DFT results

- Pa3B2C4 (Immm): DFT (r2SCAN) magnetization M 0.00 μB per atom